amorphous Fe-P-B-Zr alloy (17 at.% P, 15 at.% B and 13 at.% Zr, balance Fe) / r2SCAN (remark: a learned potential made the glass) / density ρ: 6.648 g/cm^3 / mean nearest-neighbour bond distance: 2.557 angstrom / ΔEf: -0.278 eV atom⁻¹